According to HSE06 ΔSCF on r²SCAN+rVV10 geometries, a C atom (in C2CoNO3; bonded to O and Co; one of 2 alike) of the adsorbed product of the step Co(CO)3(NO) → Co(CO)2(NO)* + CO on (101) face of alpha-cristobalite SiO2 carrying 4.9 hydroxyls per square nanometre as single silanols (at a coverage of 0.61/nm²) (remark: not checked against measurements; the product may have lower forms) has a core-level C 1s binding-energy shift (relative to C bonded to O and Co in gaseous Co(CO)3(NO)) of -0.98 eV.
At the r2SCAN meta-GGA level, an In atom (bonded to 5 O; to 6 O without the defect; 2.36 Å from the defect) at an O vacancy (charge +2; the missing O was bonded to 4 In; nearest metals In at 2.4 Å, In at 2.4 Å, In at 2.5 Å, In at 2.6 Å and Zn at 3.7 Å) in non-crystalline In-Zn oxide of metal composition In:Zn = 5:1 (remark: such values missed their lab check, which had only other elements; a learned potential made the glass) shows a quadrupole coupling C_Q of ¹¹⁵In of 280 MHz and a field-gradient asymmetry η of 0.03.
At the r²SCAN on HSE06 geometries level, the Ge_La defect in hexagonal lanthanum(III) oxide (charge 0, spin 1/2, about C3v symmetry, nucleus: La with 7 O at 2.36 to 2.76 Å, 3.91 Å from the atom with the most spin, mean of 6 alike) (remark: this charge is never the stable one; the isotropic part lacks core polarization) shows an isotropic ¹³⁹La hyperfine coupling a of 7.64 MHz and an axial ¹³⁹La hyperfine coupling b (A∥ = a + 2b) of 1.33 MHz.
At the harmonic transition-state theory on rev-vdW-DF2 level, the reaction MoOCl4* → MoOCl3* + Cl* on Si-terminated Mo3Si(110) precovered with 3.0 N(CH3)2 per nm² (1.35 nm² cell) (remark: this method missed its lab check on clean surfaces' barriers; the layer rearranges into a higher form than its reference, and a lower one may exist; may be too fast, as any rise to the separated fragments isn't counted) shows a log10 of the forward rate constant in s⁻¹ (200 °C) of 10.3, a log10 of the forward rate constant in s⁻¹ (300 °C) of 10.7, a log10 of the forward rate constant in s⁻¹ (400 °C) of 10.9 and a log10 of the reaction probability per collision from the gas (300 °C, if the layer doesn't block it) of 0.0.
At the r2SCAN meta-GGA level, an O atom (bonded to 1 In, 1 Ga and 2 Zn; 3.03 Å from the defect) at an O vacancy holding two H (charge 0; as two H on metals; the missing O was bonded to 2 In and 2 Zn; nearest metals In at 2.2 Å, In at 2.2 Å, Zn at 2.4 Å, Zn at 3.1 Å and Zn at 3.1 Å) in amorphous In-Ga-Zn oxide (In:Ga:Zn = 2:1:3) (remark: such values missed their lab check; a learned potential made the glass) shows a quadrupole coupling C_Q of ¹⁷O of 2.22 MHz and a field-gradient asymmetry η of 0.61.
At the DD-r²SCAN level, Be on B's site next to a vacancy of As in cubic BAs [F-43m] (in its lowest form at each charge) (remark: not checked against measurements) shows a lowest principal value of the elastic dipole (positive if it expands the crystal) (charge 0) of -6.8 eV, a middle principal value of the elastic dipole (positive if it expands the crystal) (charge 0) of 0.7 eV and a highest principal value of the elastic dipole (positive if it expands the crystal) (charge 0) of 0.7 eV.
At the r2SCAN meta-GGA level, H interstitial in 1:1:1 (In:Ga:Sn) amorphous In-Ga-Sn oxide (charge state -1, H bonded to Sn (1.69 Å), closest O 2.17 Å away from H) (remark: a learned potential made the glass; this method's wavenumbers just missed their lab check) shows a highest harmonic wavenumber of H of 1969 cm-1 and a Bader charge of H of -0.21 e.
According to optB88-vdW//rev-vdW-DF2, C2H4 on Rh(100) (in-plane cell area 1.16 nm²) (remark: at best metastable in rev-vdW-DF2; a forced packing, past saturation) has a mean adsorption energy per adsorbate (negative if bound) (7.7 per nm²) of -0.38 eV.
At the r2SCAN meta-GGA level, an O atom (bonded to 1 In and 2 Ga; 3.65 Å from the defect) at an O vacancy (charge +2; the missing O was bonded to 3 Ga; nearest metals Ga at 1.9 Å, Ga at 2.2 Å, Ga at 2.8 Å, Ga at 3.0 Å and Ga at 3.3 Å) in non-crystalline In-Ga oxide of metal composition In:Ga = 1:5 (remark: such values missed their lab check; a learned potential made the glass; includes a lasting rearrangement of the glass) shows a quadrupole coupling C_Q of ¹⁷O of 5.23 MHz and a field-gradient asymmetry η of 0.15.
According to PBEsol on rescaled r²SCAN geometries, a free-standing (111) slab, 1.53 nm thick, of ScAl2 [Fd-3m, #227] (slab of 13 atomic planes cleaved to leave Al 1.64 Å above the underlying Sc plane on each face, conduction along [10-1] at 300 K) (remark: not checked against measurements) has a ballistic conductance per width (Fermi level shifted by -0.2 eV) of 10.7 G₀/nm, a ballistic conductance per width (Fermi level shifted by -0.1 eV) of 9.18 G₀/nm, a ballistic conductance per width (Fermi level shifted by +0.1 eV) of 8.21 G₀/nm and a ballistic conductance per width (Fermi level shifted by +0.2 eV) of 6.72 G₀/nm.
According to r²SCAN on r²SCAN+rVV10 geometries, a vacuum-separated HfO2 (001) slab containing 6 cation planes and constructed from the antipolar orthorhombic structure (space group Pbca) (indexed with a = 10.0 Å, b = 5.2 Å, c = 5.0 Å, no adsorbates, Y-doped in the first cation layer, 2 Y on Hf sites and 1 O vacancy per 52 Å² cell) (remark: not checked against measurements) has a solution energy (taking up bixbyite Y2O3 and giving off monoclinic HfO2) of -0.257 eV per Y and a change on doping in the vacuum-level step (face near the dopants minus far face) of -1.35 eV.
At the r²SCAN on HSE06 geometries level, the O_C–S_C complex in 4H-carborundum (4H polytype, charge +1, spin 1/2, on the hexagonal site of C and the hexagonal site of C, about C1 symmetry, nucleus: Si with 1 O at 1.87 Å, 2 C at 1.88 to 1.89 Å, 1 Si at 2.39 Å and 1 S at 2.48 Å, 3.1 Å from the atom with the most spin) (remark: probably depends on the cell's size; sensitive to the k-mesh) shows a net spin on the atom (in its Voronoi cell) of 0.051 electrons.
According to PBEsol ΔSCF on r²SCAN+rVV10 geometries, a surface Al atom (bonded to F and 3 N; 1.7 Å below the adsorbate-free surface's top heavy atom) beside reacted SiH2Cl2 (split into ClH2Si (on Al and F) and Cl (on Al)) on AlN (0001) face with adsorbed fluorine (F/top-layer Al atomic ratio = 0.75) (at a coverage of 1.00/nm²) (remark: its lab check passed, but had no case like this; the slab has an unscreened polarization field; the slab's own field lowers the top's lines by roughly 0.55 eV against the substrate's; its calibration, in a metal, may not carry over; other products may be lower) has a core-level Al 2p3/2 binding energy (from the vacuum level of the adsorbate-free surface, calibrated to one measured line) of 79.56 eV.
According to rev-vdW-DF2, the reaction AlCpI2* → AlCpI* + I* on Al-terminated D023-ZrAl3(110) (remark: this method missed its lab check) has an activation barrier from the adsorbed reactant of 0.07 eV and an energy of the transition state relative to the gas-phase reactant of -2.41 eV.
According to HSE06-D3//r²SCAN+rVV10, TaCl5 adsorbed on a bare GaAs(110) slab (non-dissociative adsorption, θ = 0.74 nm⁻²) (remark: the same calculation in r2SCAN+rVV10 missed its lab check) has an adsorption energy (negative if bound) of -1.89 eV.
At the rev-vdW-DF2 level, a single Sn atom adsorbed on bare Ge(100) in the p(2×2) asymmetric-dimer reconstruction (no reaction with the surface) (remark: the same calculation in r2SCAN+rVV10 missed its lab check; the program warned about an electronic state) shows a binding energy against the free atom (positive if bound) of 3.10 eV.
According to optB88-vdW//rev-vdW-DF2, BH3* on Mo(110) at an acac precoverage of 2.3 nm⁻² (1.75 nm² cell, acac: acetylacetonate) (remark: the same calculation in rev-vdW-DF2 missed its lab check on clean surfaces; the layer has a lower arrangement that the search missed) has an adsorption energy (negative if bound) of -2.73 eV.
According to DFT (PBEsol), Pt diffusion along the coincidence interface of Cu(111) with N-terminated TiN(111) (matched at 4:3 surface cells, rotated by 30°, TiN strained by -2.4% and -2.4%) (remark: the same calculation in r2SCAN missed its lab check; an idealized interface) has an activation energy including any defect formation (along [-101]) of 2.07 eV, an activation energy including any defect formation (along [1-21]) of 2.07 eV, an activation energy in the easiest direction minus the bulk's of -0.35 eV and an activation energy in the easiest direction minus the bulk's, plus the segregation energy of -0.36 eV.
At the PBEsol on HSE06 geometries level, the Sc_Hf defect in baddeleyite-type hafnium dioxide (charge +1, spin 1, about C1 symmetry, nucleus: Hf with 7 O at 2.04 to 2.24 Å, 2.16 Å from the atom with the most spin) (remark: a lower, rearranged state exists; the isotropic part lacks core polarization) shows an isotropic ¹⁷⁷Hf hyperfine coupling a of -6.88 MHz and an axial ¹⁷⁷Hf hyperfine coupling b (A∥ = a + 2b) of -0.20 MHz.
According to PBE0-D3(BJ)/SMD//B3LYP-D4, Ti-O bond breaking by HF2⁻(aq) in TiO2 modeled as a Ti(OH)3-OTi(OH)3 cluster (with 1 additional explicit H₂O, etchant 1 mol/L, path beginning with the incoming ligand binding to the metal) (remark: this method missed its lab check; the change with temperature is unreliable; the metal has fewer neighbors than in many solids, so may react far more easily than its film; the metal may hold too few waters; with so few waters the barrier may be far off; ωB97M-V's barriers on metals are below measured ones; forms with a further bridge, which can be much lower, were left out) has a log10 of the Eyring rate per bond in s⁻¹ (80 °C, 1 mol/L of etchant) of 5.1.
According to PW6B95-D3(BJ)//ωB97X-D3(BJ), the gas-phase Ta(CH3O)5 + Si2H6 ligand-exchange product complex before dissociation into TaH(CH3O)4 and CH3OSiH2SiH3 (multiplicity = 1) (remark: not checked against measurements) has an enthalpy at 298 K relative to the separated reactants of -4.8 kJ/mol.
According to r²SCAN on r²SCAN+rVV10 geometries, a surface Zn atom (bonded to 3 O, and to I of the adsorbate; 0.1 Å below the adsorbate-free surface's top heavy atom; one of 2 alike) beside reacted SiH2I2 (split into H2ISi (on O and Zn) and I (on Zn)) on unfunctionalized (10-10) face of ZnO in the wurtzite structure (at a coverage of 0.75/nm²) (remark: other products may be lower) has a Bader charge of Zn (ground state) of 1.20 e, a Bader charge of Zn (with the core hole, counting its charge) of 1.74 e and a range of the initial-state Zn 2p3/2 shifts over the like atoms (highest less lowest) of 0.08 eV.
At the r²SCAN+rVV10 level, a short-circuited TiN(111)/ZrO2(001)/TiN(111) capacitor with a polar Pca2_1 film and Ti-terminated electrodes (8 cation planes thick, rock-salt TiN strained to fit the film, abrupt single-domain model, polarization counted from cubic fluorite, polarized from bottom to top, with one O moved from the film's outermost layer into the electrode at the top interface, one per 80 Å², neutral cell, planes counted from the interface that the polarization points away from) (remark: not checked against measurements; an electrode reconstructed; the defect may be spread over several sites) shows a mean cation Bader charge in cation plane 7 of 2.48 e and a mean cation Bader charge in cation plane 8 of 1.95 e.
At the r2SCAN meta-GGA level, Mg at an Al site of the [001] Σ5 (310) symmetric tilt grain boundary in θ-CuAl2 (Al substitutional site, 1.5 Å off the boundary plane, 1 solute/0.91 nm²) (remark: not checked against measurements) shows a segregation energy from a substitutional site in bulk CuAl2 (negative if bound) of -0.17 eV.